DFT results

rhombohedral GaGeSe in R-3m, No. 166
functional: HSE06 with spin-orbit coupling where it matters, over all directions
effective mass of electrons: 0.12 m₀

monoclinic AlGa<sub>3</sub>N<sub>4</sub> in Pm, No. 6
functional: HSE06 with spin-orbit coupling where it matters, over all directions
effective mass of electrons: 0.24 m₀